Ti₃NbN₄ (Cmmm)
functional: DFT-r2SCAN
cell volume per atom: 9.8 Å³ per atom

Ca₇Ge₄Cl₂₈ (P-1)
functional: DD-r2SCANH with spin-orbit coupling
minimum direct energy gap less the fundamental gap with the dielectric-dependent hybrid DD-r²SCANH: 0.01 eV